r²SCAN predicts that H interstitial defect in a low-density amorphous InGaZnO4 network (4.75 g cm⁻³) (mean over samples) (remark: a learned potential made the glass; not checked against measurements; the RPA puts such levels lower in energy) has an E_CBM − ε(+1/-1) for the lowest-energy site at each q (hydride only at q = -1) of -0.71 eV and a (+1/-1) charge transition level below the conduction band minimum, between the most stable site of each charge state of -0.44 eV.
HSE06 (relaxed in HSE06) predicts that interstitial O2 in amorphous In-Zn-O (In:Zn = 2:1) (at a site beside a void where it rests at charge 0 as a triplet O2 molecule, with O bonded to Zn at 2.33 Å, and O bonded to Zn at 2.35 Å) (remark: a learned potential made the glass; not checked against measurements, and a related check on crystals missed; one site in one model; includes a lasting rearrangement of the glass) has an E_CBM - E(2−/0) of 0.72 eV, an E_CBM - E(−/0) of 0.84 eV and an E_CBM - E(2−/−) of 0.60 eV.
HSE06 gives Cl_O in amorphous In-Zn oxide (In:Zn = 5:1) (at an O site originally bonded to Zn at 1.93 Å, In at 2.10 Å, In at 2.14 Å) (remark: a learned potential made the glass; not checked against measurements; one site in one model; includes a lasting rearrangement of the glass) an E_CBM - E(−/+) of -1.46 eV.
r²SCAN+rVV10 predicts that W-for-B substitution in a suspended h-BN monolayer (remark: the conduction band edge is a weakly bound state; such values missed their lab check) has an E_CBM - E(+/2+) of 6.71 eV, an E_CBM - E(0/+) of 4.25 eV and an E_CBM - E(−/0) of 0.64 eV.
HSE06 predicts that H_O (one H on an O site) in amorphous In-Ga-Zn oxide with In:Ga:Zn = 1:3:6 (mean over sites) (remark: a learned potential made the glass; not checked against measurements; the RPA puts such levels lower in energy; some of its traps are shallow in r2SCAN, and may ionise in a larger cell) has an E_CBM - E(−/+) of -0.48 eV and an E_CBM − ε(+1/-1), with any energy-lowering hop made in each charge state of -0.55 eV.
HSE06 (relaxed in HSE06) predicts that Cl_O in amorphous Ga-Zn oxide (Ga:Zn = 1:5) (at an O site originally bonded to Zn at 1.90 Å, Zn at 1.95 Å, Zn at 1.99 Å, Zn at 2.06 Å) (remark: a learned potential made the glass; not checked against measurements; one site in one model; includes a lasting rearrangement of the glass) has an E_CBM - E(−/+) of -0.52 eV.
DD-PBE0 predicts that holes self-trapped as a peroxide in the +2 charge state in amorphous indium zinc oxide (In:Zn atomic ratio 1:2) (on atoms within a few Å of an O site at the top of the valence band, originally bonded to Zn at 1.89 Å, Zn at 2.00 Å, In at 2.17 Å, In at 2.51 Å) (remark: a learned potential made the glass; not checked against measurements, and a related check on crystals missed; one site in one model; includes a lasting rearrangement of the glass) has an E_CBM - E(0/2+) of 1.70 eV and an E(0/2+) - E_VBM of 0.99 eV.
DD-PBE0 gives self-trapped holes (a peroxide at charge +2) in amorphous In-Zn oxide (In:Zn = 1:5) (on atoms within a few Å of an O site at the top of the valence band, originally bonded to Zn at 1.89 Å, Zn at 1.91 Å, Zn at 1.93 Å) (remark: a learned potential made the glass; not checked against measurements, and a related check on crystals missed; one site in one model) an E_CBM - E(0/2+) of 1.96 eV and an E(0/2+) - E_VBM of 0.80 eV.
r²SCAN predicts that oxygen vacancy (V_O) in amorphous indium gallium zinc oxide with In:Ga:Zn = 5:1:6 (162-atom sample no. 4) (remark: a learned potential made the glass; not checked against measurements; the RPA puts such levels lower in energy; corrected for the glass's own relaxation; the neutral vacancy may ionise in a larger cell) has a (+2/0) charge transition level below the conduction band minimum, between the most stable site of each charge state of -0.52 eV.
HISS gives (O2)_i in amorphous In–Ga–Zn–O (In:Ga:Zn = 3:1:1) (at a site beside a void where it rests at charge 0 as a triplet O2 molecule, with O bonded to no metal, and O bonded to no metal) (remark: a learned potential made the glass; not checked against measurements, and a related check on crystals missed; one site in one model) an E_CBM - E(2−/0) of 0.94 eV, an E_CBM - E(−/0) of 1.29 eV and an E_CBM - E(2−/−) of 0.59 eV.
DD-PBE0 predicts that (O2)_i in amorphous In–Ga–Zn–O (In:Ga:Zn = 2:1:2) (at a site beside a void where it rests at charge 0 as a triplet O2 molecule, with O bonded to Zn at 2.35 Å, and O bonded to In at 2.56 Å) (remark: a learned potential made the glass; not checked against measurements, and a related check on crystals missed; one site in one model) has an E_CBM - E(2−/0) of 0.87 eV, an E_CBM - E(−/0) of 0.95 eV and an E_CBM - E(2−/−) of 0.78 eV.
r²SCAN predicts that one Cl atom replacing one O atom in amorphous In-Ga-Zn oxide (In:Ga:Zn atomic ratio 2:1:1) (at an O site originally bonded to Ga at 1.83 Å, Ga at 1.84 Å, Zn at 2.03 Å) (remark: a learned potential made the glass; not checked against measurements; one site in one model) has an E_CBM - E(−/+) of -0.96 eV.
HISS predicts that H_O (one H on an O site) in amorphous In-Ga-Zn oxide with In:Ga:Zn = 1:2:1 (mean over sites) (remark: a learned potential made the glass; not checked against measurements; some of its traps are shallow in r2SCAN, and may ionise in a larger cell) has an E_CBM - E(−/+) of -0.26 eV and an E_CBM − ε(+1/-1), with any energy-lowering hop made in each charge state of -0.36 eV.
HSE06 predicts that a substitutional fluorine impurity (F_O) in amorphous In2O3 (at an O site originally bonded to In at 2.17 Å, In at 2.18 Å, In at 2.29 Å, In at 2.37 Å) (remark: a learned potential made the glass; not checked against measurements; one site in one model) has an E_CBM - E(−/+) of -1.52 eV.
r²SCAN gives F on O's site in amorphous In-Ga-Zn oxide (In:Ga:Zn = 10:1:1) (mean over sites) (remark: a learned potential made the glass; not checked against measurements; some sites trap no further electrons; some of its traps are shallow in r2SCAN, and may ionise in a larger cell) an E_CBM - E(−/+) of -1.24 eV.
HSE06 predicts that O_i in a-In-Ga-O (In:Ga = 1:2) (at a site where it rests at charge 0 as a peroxide ion, with O bonded to Ga at 1.95 Å, In at 2.31 Å, In at 2.54 Å, and O bonded to In at 2.19 Å, In at 2.22 Å, In at 2.49 Å) (remark: a learned potential made the glass; not checked against measurements, and a related check on crystals missed; a single hole may be bound too weakly; one site in one model) has an E_CBM - E(−/0) of 1.48 eV, an E_CBM - E(2−/−) of 1.34 eV, an E(−/0) - E_VBM of 1.41 eV and an E(2−/−) - E_VBM of 1.55 eV.
HISS gives O interstitial in amorphous In-Ga-Zn-O (In:Ga:Zn = 3:1:2) (at a site where it rests at charge 0 as a peroxide ion, with O bonded to Ga at 1.89 Å, In at 2.25 Å, and O bonded to In at 2.29 Å, In at 2.31 Å) (remark: a learned potential made the glass; not checked against measurements, and a related check on crystals missed; a single hole may be bound too weakly; one site in one model; a lower form of another sort isn't counted) an E_CBM - E(−/0) of 0.18 eV, an E_CBM - E(2−/−) of 2.22 eV, an E(−/0) - E_VBM of 2.86 eV and an E(2−/−) - E_VBM of 0.82 eV.
r²SCAN gives O_i in a-Ga-Zn-O (Ga:Zn = 1:1) (at a site where it rests at charge 0 as a peroxide ion, with O bonded to Zn at 2.10 Å, Ga at 2.25 Å, Ga at 2.27 Å, Zn at 2.34 Å, and O bonded to Zn at 1.98 Å, Zn at 2.06 Å, Zn at 2.06 Å) (remark: a learned potential made the glass; not checked against measurements, and a related check on crystals missed; the RPA puts such levels lower in energy; one site in one model) an E_CBM - E(2−/0) of 1.24 eV.